compound  symmetry  system  method  remark  surface formation energy [J/m2]
AgFO  P-1, No. 2  (010) surface plane, F termination above Ag  r2SCAN  -  0.4
PRhSb  P21/c, No. 14  (100) surface plane, Sb termination above Rh  r2SCAN  -  1.1
BaLa2N6Ta2  I4/mmm, No. 139  (101) surface plane, TaN termination above N  r2SCAN  -  1.1
BCaN3Sr2  P4/mmm, No. 123  (100) surface plane, a half-occupied layer of Sr2N termination above CaBN2  r2SCAN  The ionisation energy lies outside the usual range, so it may be wrong  0.8
Rb3BAs2  C2/c  (11-1) surface, ending in Rb over As  r²SCAN+rVV10  -  0.3
BCMn2Sc  Cmcm, No. 63  (001) surface plane, a half-occupied layer of ScB termination above Mn  r2SCAN  -  2.8
Co2Si2Tb  I4/mmm, No. 139  (101) surface plane, a half-occupied layer of Tb termination above Co  r2SCAN  -  2.3
NaRbS  P4/nmm, No. 129  (101) surface plane, Rb termination above Na  r²SCAN+rVV10  -  0.4
Fe2PtRh  P4/mmm, No. 123  (111) surface plane, Fe2PtRh termination above Fe2PtRh  r2SCAN  -  2.1
Sc3Sb2Se  Immm  (010) surface, ending in Sc3Sb2Se over Sc3Sb2Se  r2SCAN  -  0.5
RhIn2  P4/mmm  (110) surface, ending in half a plane of In over Rh  r2SCAN  -  1.1
O6SbSr2Tm  P21/c, No. 14  (010) surface plane, O termination above O and SrO  r2SCAN  -  1.5
BiIrO4  P21/c, No. 14  (100) surface plane, O termination above Bi  r2SCAN  -  0.5
B2 TiRh  Pm-3m  (111) surface, ending in half a plane of Ti over Rh  r2SCAN  -  1.9
As2Mg2Sr  P-3m1, No. 164  (10-12) surface plane, a half-occupied layer of Sr termination above Mg  r²SCAN+rVV10  -  0.9
AuCa5Zn2  I4/mcm, No. 140  (101) surface plane, a half-occupied layer of Ca termination above Ca and Zn  r2SCAN  -  0.7
RhSiTi  Pnma, No. 62  (001) surface plane, Rh termination above Si  r2SCAN  -  2.5
AlFe2  P-3m1, No. 164  (01-11) surface plane, Fe termination above Al  r2SCAN  -  2.1
BaSr2AlO4F  I4/mcm  (100) surface, ending in Sr over 2 O  r2SCAN  -  1.1
brannerite-type CoO6V2  -  (20-1) surface plane, O termination above V  r²SCAN+U  -  0.8
BaClNO3  Pnma, No. 62  (100) surface plane, Ba termination above O  r2SCAN  -  0.5
C6H16Ag2Cl4N2  P21/c, No. 14  (001) surface plane, Cl termination above H  r²SCAN+rVV10  -  0.2
SbSc2Te  P63/mmc, No. 194  (0001) surface plane, a half-occupied layer of Te termination above Sc  r²SCAN+rVV10  -  1.1
CaFe2O24P6Sb2  R-3, No. 148  (10-14) surface plane, a half-occupied layer of O termination above 2 O and FeSb  r²SCAN+U  -  1.1
B6Co20Mn3  Fm-3m, No. 225  (100) surface plane, a half-occupied layer of Mn termination above B  r2SCAN  -  2.6
MoMnAs2  Pmn21  (010) surface, ending in As over MoMn  r2SCAN  -  1.3
SrY2O4  Pnma  (100) surface, ending in half a plane of Sr over O  r2SCAN  -  1.2
B2 AgMg  -  (100) surface plane, a half-occupied layer of Ag termination above Mg  r2SCAN  -  1.2
S5Y2Zr  Pnma, No. 62  (110) surface plane, S termination above 2 S  r2SCAN  -  0.8
La6O12W  R-3, No. 148  (11-20) surface plane, La termination above O  r2SCAN  -  1.0
BaO  P63/mmc  (11-20) surface, ending in BaO over BaO  r²SCAN+rVV10  -  0.6
Nb2PdS4Se2  C2/m, No. 12  (20-1) surface plane, S termination above Se  r²SCAN+rVV10  -  0.2